Within ωB97X-D3(BJ), gaseous W(OMe)3 (name: trimethoxotungsten) is found to have a charge on the W atom from Hirshfeld population analysis (HPA) of 0.34 e, a minimum Hirshfeld charge of any OMe ligand of -0.16 e, a highest charge on one methoxido ligand from Hirshfeld population analysis of -0.09 e, a spin population (Hirshfeld) of the tungsten atom of 0.88, a minimum spin population on one MeO ligand (Hirshfeld) of 0.02 and a highest Hirshfeld spin population among the individual methoxo ligands of 0.09.
C on Ga's site in GaAl7N8 (space group Cm) (an ordered alloy, with the pure elements as reservoirs) was studied in r2SCAN with HSE06 band edges (remark: not checked against measurements), where its E_form (EF at midgap) equals 5.01 eV and its energetically most favorable charge state, Fermi level halfway between VBM and CBM equals 1 e.
Within PBEsol, layer-ordered wurtzite AlN with La on 16.7% of cation sites, all in every second (0001) cation layer (stress-free, Al40La8N48 cell) (remark: the same calculation in r2SCAN+rVV10 missed its lab check) is found to have an ion-clamped dielectric constant perpendicular to c of 5.80 and an electronic dielectric constant along [0001] of 5.63.
SiCl4 adsorbed on bare α-quartz SiO2(0001), closed by siloxane bridges (coverage 0.70 per nm², intact) was studied in ωB97M-V//r2SCAN+rVV10 (remark: not checked against measurements), where its energy of adsorption, negative when adsorption is favorable equals -0.38 eV.
Within rev-vdW-DF2, S-site B in free-standing 2H-WS2 single layer (remark: a lower bound, as the guest's own compounds aren't counted; not checked against measurements) is found to have an uncharged-defect formation energy (W-rich, μ_B from bulk α-B) of 2.85 eV and an uncharged-defect formation energy (S-rich, μ_B from bulk α-B) of 4.09 eV.
Within r2SCAN with HSE06 band edges + a polaron self-interaction correction, B on Hf's site in HfSiO4 (space group I41/amd) (remark: this method missed its lab check on levels) is found to have an E_ZPL (electron capture, initial charge 0) of 5.35 eV, a Franck–Condon shift for electron capture at charge 0 of 1.32 eV, an average phonon energy for electron capture in charge state 0 of 81 meV, a lower bound on the electron–phonon coupling strength (Huang–Rhys S) for electron capture at defect charge 0 of 16.3, a classical electron capture barrier for charge state 0 of 3.09 eV and a PL band width W(300 K) for electron capture by the 0 state of 0.80 eV.
HfCp(NMe2)3 adsorbed on Ge(100)-(2×1), with one Cl on each dimer atom (coverage 0.78 per nm², intact) was studied in HSE06-D3//r2SCAN+rVV10 (remark: not checked against measurements; the gap nearly closes, so it's sensitive to the cell and method; at best metastable, as a reacted form is lower in r2SCAN+rVV10), where its energy of adsorption, negative when adsorption is favorable equals -0.65 eV.
Within RPBE on rescaled r2SCAN geometries, a freestanding (100) thin film (t = 0.46 nm) of ZrN (zirconium mononitride) (space group Fm-3m) (2 atomic layers, 300 K, current along [011]) (remark: not checked against measurements) is found to have a width-normalized ballistic conductance at ΔEF = -0.2 eV of 6.64 G₀/nm, a width-normalized ballistic conductance at ΔEF = -0.1 eV of 7.31 G₀/nm, a width-normalized ballistic conductance at ΔEF = +0.1 eV of 8.18 G₀/nm and a width-normalized ballistic conductance at ΔEF = +0.2 eV of 8.56 G₀/nm.